{"compound": "H-passivated Si(110)", "system": "reaction BH3(g) + H* → BH2* + H2(g) (exchange with a surface group; the two bonds swap partners) at a surface Si atom, 1.25 nm² surface cell", "method": "r²SCAN+rVV10", "length of the new B-Si bond in the product [Å]": 1.96}